Simulation summary

DFT-LDA gives ScAlNb2O8 (P2, no. 3) (remark: doubtful: it includes the strain energy of another functional's geometry) a ΔHf of -3.31 eV per atom.
PET-OMat-S (machine-learned potential) gives B3PAsSb (Imm2, no. 44) a ΔHf of 0.08 eV per atom.
r2SCAN meta-GGA predicts that stannite-type Ag2ZnGeSe4 has a ΔHf of -0.37 eV per atom.
DFT-LDA gives Sc4O4I3Br (Cm) (remark: doubtful: it includes the strain energy of another functional's geometry) a ΔHf of -3.02 eV per atom.
HSE06 hybrid DFT predicts that Pb4SnS5 (I4/mmm, no. 139) has a ΔHf of -0.52 eV per atom.
r2SCAN meta-GGA predicts that ordered Ba0.5Ca0.5ZnCd (P-3m1, no. 164) has a ΔHf of -0.30 eV per atom.
MACE-MPA-0 (machine-learned potential) gives MnCo2Sn4 (R-3m, no. 166) a ΔHf of 0.08 eV per atom.
MACE-MPA-0 (machine-learned potential) gives In4AuSbAs4 (Imm2, no. 44) a ΔHf of -0.15 eV per atom.
r2SCAN meta-GGA gives RuCu2Ag (P3m1) a ΔHf of 0.30 eV per atom.
DFT-LDA predicts that inverse Heusler Ti2CoGa (remark: doubtful: it includes the strain energy of another functional's geometry) has a ΔHf of -0.27 eV per atom.
r2SCAN meta-GGA gives Ag3Sc2Au2Zn (P-4m2, no. 115) a ΔHf of -0.41 eV per atom.
DFT-LDA predicts that ordered Al0.5Ga0.5P0.5As0.25Sb0.25 (Pmm2, no. 25) (remark: doubtful: it includes the strain energy of another functional's geometry) has a ΔHf of -0.34 eV per atom.
optB88-vdW gives NiAgAl (Cmcm, no. 63) (remark: doubtful: it relaxed to a cell whose proportions differ from the given one's by over 8%) a ΔHf of -0.30 eV per atom.
r2SCAN meta-GGA predicts that KCuTe (P-6m2, no. 187) has a ΔHf of -0.71 eV per atom.
DFT-LDA predicts that InGa3BSb5 (R3m, no. 160) (remark: doubtful: it includes the strain energy of another functional's geometry) has a ΔHf of 0.12 eV per atom.
HSE06 hybrid DFT predicts that Nb2Re3 (C2/m, no. 12) has a ΔHf of -0.18 eV per atom.